Simulation summary

Compound, Case, Theory, Remark, Result
"OH/H-terminated Si0.5Ge0.5(100) (Si-OH and Ge-H on every dimer, alternating from side to side along the row)", "reaction MoOCl4 → MoOCl3* + Cl* (opening one of the surface's Si-Ge bonds), in-plane cell area 1.22 nm²", r2SCAN+rVV10, one random arrangement of the alloy, "Mo-Ge distance of the bond formed in the reaction, in the product geometry 2.66 Å; Cl-Si distance of the bond formed in the reaction, in the product geometry 2.07 Å"
"H-capped germanium (100)-(2×1) surface, one H on each atom of the dimers", "reaction MoF6 → MoF5* + F*, in-plane cell area 1.28 nm²", r2SCAN+rVV10, -, "Mo-Ge distance of the bond formed in the reaction, in the product geometry 3.07 Å; F-Ge distance of the bond formed in the reaction, in the product geometry 1.97 Å"